Simulation summary

Q: What does HSE06 on r2SCAN geometries give for an O atom (bonded to 3 In and 1 Ga at 2.01 to 2.24 Å) in indium gallium oxide (amorphous, 2 In per 1 Ga) (melt-quench model no. 4, without defects) (remark: such values missed their lab check; a learned potential made the glass)?
A: The C_Q (e²qQ/h) of ¹⁷O is -2.51 MHz.

Task: estimate the HSE06 on r2SCAN geometries result for an O atom (bonded to 3 Ga; 2.55 Å from the defect) at an O vacancy holding one H (charge -1; as H on metal; the missing O was bonded to 2 Ga and 1 Zn; nearest metals Zn at 1.8 Å, Ga at 1.8 Å, Ga at 2.4 Å, Ga at 3.0 Å and Ga at 3.2 Å) in gallium zinc oxide (amorphous, 2 Ga per 1 Zn) (remark: such values missed their lab check; a learned potential made the glass; it may ionize in a larger cell; metals trap two of the electrons).
Answer: C_Q (e²qQ/h) of ¹⁷O 4.22 MHz

Task: estimate the DFT (r2SCAN) result for an O atom (bonded to 3 Ga; 3.66 Å from the defect) at an O vacancy (charge 0; the missing O was bonded to 3 Ga; nearest metals Ga at 2.1 Å, Ga at 2.1 Å, Ga at 2.3 Å, Ga at 3.0 Å and Ga at 3.2 Å) in non-crystalline Ga2O3 (remark: such values missed their lab check; a learned potential made the glass).
Answer: C_Q (e²qQ/h) of ¹⁷O 5.60 MHz and quadrupolar asymmetry 0.44

Q: What does DFT (r2SCAN) give for an O atom (bonded to 2 Ga and 1 Zn at 1.80 to 1.98 Å) in gallium zinc oxide (amorphous, 5 Ga per 1 Zn) (melt-quench model no. 5, without defects) (remark: such values missed their lab check; a learned potential made the glass)?
A: The C_Q (e²qQ/h) of ¹⁷O is -5.31 MHz and the quadrupolar asymmetry is 0.81.

Q: What does DFT (r2SCAN) give for an O atom (bonded to 2 Ga at 1.85 to 1.88 Å) in amorphous In-Ga-Zn-O (In:Ga:Zn = 1:4:1) (melt-quench model no. 7, without defects) (remark: such values missed their lab check; a learned potential made the glass)?
A: The C_Q (e²qQ/h) of ¹⁷O is 5.80 MHz and the quadrupolar asymmetry is 0.20.

Task: estimate the DFT (r2SCAN) result for an O atom (bonded to 2 In and 1 Ga at 1.83 to 2.26 Å) in amorphous In-Ga-Zn oxide (In:Ga:Zn = 3:1:1) (defect-free, quenched sample 6) (remark: such values missed their lab check; a learned potential made the glass; the sign means little, as η is near 1).
Answer: C_Q (e²qQ/h) of ¹⁷O 4.58 MHz and quadrupolar asymmetry 0.91

Q: What does LAK on r2SCAN geometries give for an O atom (bonded to 1 Ga and 3 Zn; 3.64 Å from the defect) at an O vacancy holding one H (charge +1; as H on metal; the missing O was bonded to 1 Ga and 3 Zn; nearest metals Ga at 1.8 Å, Zn at 2.0 Å, Zn at 2.3 Å, Zn at 2.8 Å and Ga at 3.4 Å) in amorphous In-Ga-Zn-O (In:Ga:Zn = 1:3:6) (remark: such values missed their lab check; a learned potential made the glass; the sign means little, as η is near 1)?
A: The C_Q (e²qQ/h) of ¹⁷O is -1.96 MHz.

Task: estimate the HSE06 on r2SCAN geometries result for an O atom (bonded to 3 Ga at 1.84 to 1.92 Å) in amorphous In-Ga oxide (In:Ga = 1:5) (defect-free, quenched sample 6) (remark: such values missed their lab check; a learned potential made the glass).
Answer: C_Q (e²qQ/h) of ¹⁷O 6.56 MHz

Task: estimate the LAK on r2SCAN geometries result for an O atom (bonded to 3 In and 1 Ga; 2.79 Å from the defect) at an O vacancy holding one H (charge +1; as H on metal; the missing O was bonded to 2 In and 1 Ga; nearest metals In at 1.9 Å, In at 2.1 Å, Ga at 2.7 Å, Ga at 3.1 Å and Ga at 3.4 Å) in amorphous In-Ga-Zn-O (In:Ga:Zn = 3:2:1) (remark: such values missed their lab check; a learned potential made the glass).
Answer: C_Q (e²qQ/h) of ¹⁷O -1.46 MHz

Task: estimate the DFT (r2SCAN) result for an O atom (bonded to 3 In and 1 Zn at 1.98 to 2.59 Å) in amorphous In-Zn oxide (In:Zn = 2:1) (defect-free, quenched sample 4) (remark: such values missed their lab check; a learned potential made the glass).
Answer: C_Q (e²qQ/h) of ¹⁷O -2.21 MHz and quadrupolar asymmetry 0.25

Task: estimate the LAK on r2SCAN geometries result for an O atom (bonded to 1 In and 2 Ga; 3.97 Å from the defect) at an O vacancy holding two H (charge +2; as one H on metal and a hydroxyl; the missing O was bonded to 1 In and 2 Ga; nearest metals Ga at 1.9 Å, In at 1.9 Å, Ga at 3.1 Å, Ga at 3.2 Å and Ga at 3.6 Å) in amorphous In-Ga-Zn-O (In:Ga:Zn = 2:3:1) (remark: such values missed their lab check; a learned potential made the glass; includes a lasting rearrangement of the glass).
Answer: C_Q (e²qQ/h) of ¹⁷O 4.06 MHz

Q: What does HSE06 on r2SCAN geometries give for an O atom (bonded to 3 In and 1 Zn; 3.54 Å from the defect) at interstitial H (charge +1; as a hydroxyl; nearest metals In at 2.6 Å, In at 2.7 Å, In at 2.7 Å, In at 3.0 Å and In at 3.1 Å) in amorphous In-Ga-Zn-O (In:Ga:Zn = 4:1:1) (remark: such values missed their lab check; a learned potential made the glass)?
A: The C_Q (e²qQ/h) of ¹⁷O is 2.07 MHz.

Q: What does HSE06 on r2SCAN geometries give for an O atom (bonded to 4 In; 3.06 Å from the defect) at an O vacancy (charge 0; the missing O was bonded to 4 In; nearest metals In at 1.9 Å, In at 2.3 Å, In at 2.5 Å, In at 2.7 Å and Zn at 3.1 Å) in amorphous In-Zn oxide (In:Zn = 5:1) (remark: such values missed their lab check; a learned potential made the glass; it may ionize in a larger cell)?
A: The C_Q (e²qQ/h) of ¹⁷O is 2.25 MHz.

Task: estimate the HSE06 on r2SCAN geometries result for an O atom (bonded to 1 In and 3 Zn; 3.67 Å from the defect) at interstitial H (charge -1; as H on metal; nearest metals In at 1.8 Å, Ga at 1.9 Å, Zn at 2.5 Å, Zn at 3.2 Å and In at 3.3 Å) in amorphous In-Ga-Zn-O (In:Ga:Zn = 2:1:3) (remark: such values missed their lab check; a learned potential made the glass; usually not the lowest form at this charge; includes a lasting rearrangement of the glass; the sign means little, as η is near 1).
Answer: C_Q (e²qQ/h) of ¹⁷O -2.29 MHz

Q: What does HSE06 on r2SCAN geometries give for an O atom (bonded to 2 In and 1 Ga; 3.22 Å from the defect) at an O vacancy with one H 2.9 Å away (charge -1; as H on metal; the missing O was bonded to 2 In, 1 Ga and 1 Zn; the metals nearest to the vacant site are Ga at 1.6 Å, In at 1.9 Å, Zn at 2.3 Å, In at 2.3 Å and Zn at 3.0 Å) in amorphous In-Ga-Zn-O (In:Ga:Zn = 2:1:1) (remark: such values missed their lab check; a learned potential made the glass; it may ionize in a larger cell; metals trap two of the electrons, and in HSE06 such forms are almost never as stable as charge +1)?
A: The C_Q (e²qQ/h) of ¹⁷O is 5.15 MHz.

Task: estimate the HSE06 on r2SCAN geometries result for an O atom (bonded to 2 In and 2 Ga at 1.85 to 2.34 Å) in indium gallium oxide (amorphous, 1 In per 2 Ga) (melt-quench model no. 6, without defects) (remark: such values missed their lab check; a learned potential made the glass).
Answer: C_Q (e²qQ/h) of ¹⁷O 3.20 MHz

Q: What does DFT (r2SCAN) give for an O atom (bonded to 2 In, 1 Ga and 1 Zn at 1.92 to 2.20 Å) in amorphous In-Ga-Zn-O (In:Ga:Zn = 5:1:3) (melt-quench model no. 6, without defects) (remark: such values missed their lab check; a learned potential made the glass)?
A: The C_Q (e²qQ/h) of ¹⁷O is -1.72 MHz and the quadrupolar asymmetry is 0.67.

Q: What does DFT (r2SCAN) give for an O atom (bonded to 2 Ga and 2 Zn at 1.86 to 2.24 Å) in gallium zinc oxide (amorphous, 1 Ga per 2 Zn) (melt-quench model no. 4, without defects) (remark: such values missed their lab check; a learned potential made the glass)?
A: The C_Q (e²qQ/h) of ¹⁷O is -3.59 MHz and the quadrupolar asymmetry is 0.22.